formula  space group  theory  5s orbital population per In atom (occupied states)  normalized first moment of the occupied In 5s projected density of states about EF [eV]  5p orbital population per In atom (occupied states)  normalized first moment of the occupied In 5p projected density of states about EF [eV]  5s orbital population per Sn atom (occupied states)  normalized first moment of the occupied Sn 5s projected density of states about EF [eV]
Sr2InSn3  Cm  DFT (r2SCAN)  1.4  -5.47  2.3  -2.86  1.6  -7.31